Simulation summary

Crystal & Space group & Case & Theory & Remark & Result \\
\hline
LiAsTeO6 & No. 150 & - & r2SCAN+rVV10 & - & net spin moment 0.0 μB/atom \\
ordered Cs0.25Rb0.75VF3 & No. 194 & - & r2SCAN+U & - & ρ_calc 4.17 g/cc; energy above the lowest-energy combination of other phases 48 meV/atom \\
K3TlNbO3F3 & Aem2 & interstitial H & the study of a defect in DD-RSH-CAM (on r2SCAN+rVV10's structures) & - & interstitial H donor level below the CBM (DD-RSH-CAM) 0.69 eV; defect acceptor level above the VBM (DD-RSH-CAM) 4.34 eV; DD-RSH-CAM depth of the defect's deepest level from the nearer band edge 0.69 eV \\
Rb2BeSiTe2Se2 & C2/c & - & r2SCAN+rVV10 & - & mean surface energy of the equilibrium morphology 0.25 J/m²; relative area of the most exposed facet family in the Wulff construction 38 %; flatness of the equilibrium crystal shape 1.07; elongation of the equilibrium morphology 2.45; particle sphericity from the Wulff construction 0.83; formation energy at a particle size of 5 nm -0.822 eV/atom \\
Ni5PtO8 & P4332 & - & DFT-r2SCAN & - & site magnetic moment (max.) 1.69 μ_B; magnetisation μ_0M 0.00 T; energy of the lowest non-ferromagnetic order relative to the ferromagnetic state -205.7 meV per magnetic atom \\
BiHf4Zr3O16 & No. 1 & - & DFT-HSE06 & - & calculated band gap with SOC 1.74 eV \\
(0 0 1) CsHf2Te3Se surface & No. 11 & - & r2SCAN+rVV10 & - & surface formation energy 0.3 J/m² \\
(1 1 2) K2Zn3Se4 surface & No. 72 & - & DFT-r2SCAN & - & surface formation energy 0.3 J/m² \\
Cu2SnP & No. 166 & - & DFT-r2SCAN & - & atomic volume 17 Å³/atom \\
Mg2Ti3Se8 & P213 & - & r2SCAN+rVV10 & - & bulk modulus B_0 51 GPa \\
MgAl2O4 & R3m & - & DFT-HSE06 & - & calculated smallest valence-to-conduction band separation at the same k-point 5.27 eV \\
LiCdZnInS4 & No. 10 & - & HSE06+D3 & - & calculated VBM–CBM gap 2.6 eV \\
MnIr2Au2Al & No. 99 & - & DFT-r2SCAN & - & E_f -0.4 eV/atom \\
Y11ThTa3TcO28 & No. 1 & - & DFT-r2SCAN & - & net spin moment 0.0 μB/atom \\
ThPdSn & No. 62 & - & DFT-r2SCAN & - & atomic volume 24 Å³/atom \\
ordered In0.25Ga0.75Sb & No. 215 & - & r2SCAN+rVV10 & - & atomic volume 30 Å³/atom \\
Ti9O17 & No. 8 & - & DFT-r2SCAN & - & net spin moment 0.1 μB/atom \\
K9Sb3H5Br & No. 1 & - & DFT-HSE06 & - & calculated smallest valence-to-conduction band separation at the same k-point 2.63 eV; calculated band gap with SOC 2.49 eV \\
Cu9O10 & No. 2 & - & r2SCAN+U+rVV10 & - & E_f -0.7 eV/atom \\
Zr4Hg4C3 & No. 164 & - & DFT-r2SCAN & - & atomic volume 18 Å³/atom \\
(1 0 0) ordered IrGe0.5Si0.5 surface & No. 14 & - & DFT-r2SCAN & on (100), O next to Ge, H to Ir & r2SCAN E_act for surface dissociation of H2O (gas-phase initial state) 0.03 eV; dissociation barrier of adsorbed H2O (r2SCAN) 0.44 eV; E_TS(H2O dissociation, r²SCAN) 0.03 eV; r2SCAN dissociative adsorption energy of H2O (adjacent fragments) -1.04 eV \\
(01-12) Gd2VO2Se2 surface & No. 166 & another cut & DFT-r2SCAN & may be polar & surface formation energy 1.1 J/m² \\
Ca2MgPd13Si2 & R3m & - & DFT-r2SCAN & - & rigidity modulus 18 GPa; Young's modulus of elasticity 50 GPa \\
(0 1 1) rubidium perrhenate surface & No. 62 & - & r2SCAN+rVV10 & - & surface formation energy 0.3 J/m² \\